DFT results

According to transition-state theory on ωB97M-V//r2SCAN+rVV10, the reaction [C8H17O3P]H* + HfCp(NMe2)3 → [C8H17O3P]Hf(C5H5)(NMe2)2* + HNMe2 (HfCp(NMe2)3 = (cyclopentadienyl)tris(dimethylamido)hafnium) at a full inhibitor layer of octylphosphonic acid (bound by OctPO3H2 + OH* → PC8H17O3* + H* + H2O; 5.0 per nm²) on a-HfO2 with an OH site density of 6.7 sites/nm² (surface cell area 1.19 nm², p = 10 Pa) (remark: not checked against measurements; from a constrained structure, not a true saddle; one patch of a glass that a learned potential made; the final products' energy is unknown; the reference layer relaxed to a lower form; with estimated vibrations) has a log10 of net reaction events per site per second at 150 °C, disregarding competing reactions of -83.1, a log10 of net reaction events per site per second at 250 °C, disregarding competing reactions of -68.6 and a log10 of net reaction events per site per second at 350 °C, disregarding competing reactions of -58.7.